| crystal | system | method | remark | minimum log10 ratio of the uptake rate on W(110) to that on HfO2 at 150 °C | minimum log10 ratio of the uptake rate on W(110) to that on HfO2 at 250 °C | minimum log10 ratio of the uptake rate on W(110) to that on HfO2 at 350 °C | maximum log10 ratio of uptake rates, W(110) over HfO2, at 150 °C (upper bound) | maximum log10 ratio of uptake rates, W(110) over HfO2, at 250 °C (upper bound) | maximum log10 ratio of uptake rates, W(110) over HfO2, at 350 °C (upper bound) |
|---|---|---|---|---|---|---|---|---|---|
| clean W(110) vs. amorphous HfO2 with 6.7 OH/nm² | initial uptake of tetrakis(dimethylamido)hafnium after the inhibitor trimethoxy(phenyl)silane (100 Pa; a full layer wherever it stays), p_precursor = 10 Pa | transition-state theory on optB88-vdW//r2SCAN+rVV10 (no better than guessing on published processes) | r2SCAN+rVV10 missed its lab check on sticking probabilities; first steps on ideal surfaces, not a film's selectivity; one patch of a glass that a learned potential made; the limits are for a further step that takes 1 s or no time; this approach missed its lab check on selectivity; uptake on HfO2 is rough; uptake on W(110) may be too high | 13.1 | 10.7 | 9.1 | 26.0 | 23.7 | 22.2 |